DFT results

We ran r²SCAN+rVV10 on Pb3SnO4 in Pm and found that its calculated band gap is 1.91 eV. We ran r2SCAN on Au₂ZnSnS₄ in I4̄2m and found that its energy of formation is -0.32 eV/atom. We ran revTPSS on YAlSe₃ in P6₃/mmc (remark: doubtful: it includes the strain energy of another functional's geometry) and found that its energy of formation is -1.30 eV/atom. We ran LDA on BC₂N in Pmm2 (uniaxial strain ∥ [010]: +4.5%) and found that its energy relative to the unstrained cell is 30.50 meV/atom and its uniaxial stress, positive in tension is 35.82 GPa. When HfSn3S5Se3 in Pm is calculated with optB88-vdW, the energy of formation is -0.72 eV/atom. We ran PET-OMat-S (machine-learned potential) on InWO₃ in Pm3̄m (Pm-3m starting model) and found that its volume is 13.5 Å³/atom. We ran vdW-DF-C09 on a 2D form of P (+0.8% in-plane biaxial strain) and found that its ionization energy is 5.03 eV. We ran LDA on SrRu2PbO6 in P4/mmm (at 2 GPa) and found that its density of states within about 0.2 eV of the Fermi level is 0.958 states/eV per atom. When Ag₄SbAs in P4mm is calculated with optB88-vdW, the density of states within about 0.2 eV of the Fermi level is 0.440 states/eV per atom. When cubic perovskite KBiO₃ is calculated with PET-OMAD-S (machine-learned potential), the volume is 14.9 Å³/atom. We ran PBE on Hf2Mo2C3 in R3m and found that its lattice constant a is 3.218 Å, its lattice constant c is 29.92 Å, its density is 10.86 g/cm³, its mean distance to the nearest neighbour is 2.176 Å, its shortest distance from C to its first shell of neighbours is 2.044 Å and its longest distance from C to its first shell of neighbours is 2.337 Å. When GaAl₂ in C2/c is calculated with PBEsol, the density is 4.101 g/cm³. We ran PBE on Mg₂ZnO₃ in Immm (under biaxial strain of +1% in the (010) plane) and found that its static permittivity is 16.5. We ran rVV10 on Ge₂V₂Te₅ in P3̄m1 and found that its net moment is 0.45 μB/atom. We ran PBE on wurtzite MgSe and found that its elastic constant C33 is 69.27 GPa, its elastic constant C44 is 14.69 GPa, its Poisson's ratio (Hill average) is 0.343, its longitudinal speed of sound in a polycrystal is 4.568 km/s, its transverse speed of sound in a polycrystal is 2.233 km/s and its elastic Debye temperature is 249.2 K. We ran r2SCAN on AlCl₃ in C2/m (external pressure of 1 GPa) and found that its mean electron mass is 0.89 m_e. When TaVCrC in P3̄m1 is calculated with LDA, the volume is 11.7 Å³/atom. When a 2D form of PbHgSe₂ is calculated with PET-MAD-S 1.6 (machine-learned potential), the lowest optical phonon at the zone centre (negative if imaginary) is 11.86 cm⁻¹. When TiSn2Si3O12 in P2 (+1% biaxial strain in the (100) plane) is calculated with r2SCAN, the calculated band gap is 4.05 eV. When In2AlGaMg2O8 in Pm (+3% uniaxial strain along [001]) is calculated with PBE (remark: doubtful), the hole mass (harmonic mean over directions) is 2.496 m_e. When TaWSi₄ in C2/m (uniaxial strain ∥ [100]: +3%) is calculated with BLYP, the calculated band gap is 0.00 eV. We ran PBEsol on AgZn in P4/mmm (relaxed from Cmmm) and found that its density of states within about 0.2 eV of the Fermi level is 0.242 states/eV per atom and its energy relative to the P4/mmm structure is 0.04 meV/atom. We ran GW (G0W0@PBE) on tetragonal HfO₂ and found that its calculated band gap is 6.15 eV. Experimentally, HfO2 (phase not stated) has a band gap of 5.9 eV. We ran PBE on Mo3Ir in Pmm2 and found that its density is 12.88 g/cm³, its mean distance to the nearest neighbour is 2.728 Å, its lattice constant a is 2.728 Å, its lattice constant b is 4.587 Å, its lattice constant c is 4.946 Å and its mean distance from the Mo site to its 12 nearest neighbours is 2.799 Å. When SnSi₂O₆ in C222 (under biaxial strain of -1.5% in the (100) plane) is calculated with PBE, the lattice constant a is 5.305 Å, the lattice constant b is 9.477 Å, the lattice constant c is 5.824 Å, the density is 3.072 g/cm³, the mean distance to the nearest neighbour is 1.659 Å and the shortest distance from O to its first shell of neighbours is 1.621 Å. We ran MEAM (force field) on Co₆Cu in R3̄m (under biaxial strain of -1% in the (0001) plane) and found that its volume is 11.1 Å³/atom. When L12 NbRu₃ in Pm3̄m is calculated with BLYP, the elastic constant C44 is 143.2 GPa, the Poisson's ratio (Hill average) is 0.300, the longitudinal speed of sound in a polycrystal is 5.981 km/s, the transverse speed of sound in a polycrystal is 3.196 km/s and the elastic Debye temperature is 427.1 K. We ran PBEsol on Pb₄Zr₂Sb₂O₁₃ in Imm2 (external pressure of 9 GPa) and found that its hole mass (harmonic mean over directions) is 0.818 m_e. When antifluorite Mg₂Pb (uniaxial strain ∥ [001]: +1.5%) is calculated with EAM (force field), the energy relative to the unstrained cell is -0.115 meV/atom and the uniaxial stress, positive in tension is -0.086 GPa. When YTi₄Cu₃O₁₂ in Im3̄ (+1.6% strain along [111], no Poisson relaxation) is calculated with PBE, the density of states within about 0.4 eV of the Fermi level is 0.200 states/eV per atom, the largest spin moment on one atom is 0.425 μB, the energy relative to the unstrained cell is 2.409 meV/atom and the uniaxial stress, positive in tension is 5.045 GPa. We ran PBE on RuGe in P63/mmc (started as NiAs type) (remark: doubtful: it includes the strain energy of another functional's geometry) and found that its energy relative to the P213 structure is 143.9 meV/atom. When Si₃C₂Ge in P3m1 (external pressure of 10 GPa) is calculated with PBEsol, the density of states within about 0.4 eV of the Fermi level is 0.164 states/eV per atom.